Simulation summary

Crystal	Symmetry	System	Functional	Remark	P_min (q = 0), lowest principal value of the elastic dipole tensor Pij (P > 0 for expansion) [eV]	Intermediate eigenvalue of the elastic dipole tensor in charge state 0 (positive for lattice expansion) [eV]	Elastic dipole tensor, max. principal value (q = 0, > 0 for expansion) [eV]
4H-SiC	P63mc	Cl on C's site next to N on C's site, in its lowest form at each charge	DD-r²SCAN	not checked against measurements	9.5	16.1	33.5